Calculated properties

- ferroelectric orthorhombic hafnium(IV) oxide, nearest-neighbor Ti_Hf–Al_Hf pair: HSE06 association energy for Al_Hf⁰ + Ti_Hf⁰ → (Al_Hf-Ti_Hf)⁰ (energy released on pairing) 0.22 eV, association energy for Al_Hf⁻¹ + Ti_Hf⁰ → (Al_Hf-Ti_Hf)⁻¹ (energy released on pairing) 0.21 eV, association energy for Al_Hf⁻¹ + Ti_Hf⁻¹ → (Al_Hf-Ti_Hf)⁻² (energy released on pairing) -0.09 eV, association energy for Al_Hf⁻¹ + Ti_Hf⁻² → (Al_Hf-Ti_Hf)⁻³ (energy released on pairing) -0.18 eV
- zircon (ZrSiO4), nearest-neighbor N_O–F_O pair: HSE06 association energy for F_O⁺¹ + N_O⁺¹ → (F_O-N_O)⁺² (energy released on pairing) -0.11 eV, association energy for F_O⁺¹ + N_O⁰ → (F_O-N_O)⁺¹ (energy released on pairing) 0.22 eV, association energy for F_O⁺¹ + N_O⁻¹ → (F_O-N_O)⁰ (energy released on pairing) 0.61 eV
- gallium(III) antimonide (GaSb), nearest-neighbor Ga_Sb–Be_Ga pair: HSE06 association energy for Be_Ga⁻¹ + Ga_Sb⁻² → (Be_Ga-Ga_Sb)⁻³ (energy released on pairing) -0.90 eV
- HfZrO4 [Pc], Sr on Hf's site next to a vacancy of O, an ordered alloy: HSE06 association energy for Sr_Hf⁻² + V_O⁺² → (Sr_Hf-V_O)⁰ (energy released on pairing) 1.78 eV, association energy for Sr_Hf⁻² + V_O⁺¹ → (Sr_Hf-V_O)⁻¹ (energy released on pairing) 1.29 eV, association energy for Sr_Hf⁻² + V_O⁰ → (Sr_Hf-V_O)⁻² (energy released on pairing) 0.36 eV, association energy for Sr_Hf⁻² + V_O⁻² → (Sr_Hf-V_O)⁻⁴ (energy released on pairing) -0.01 eV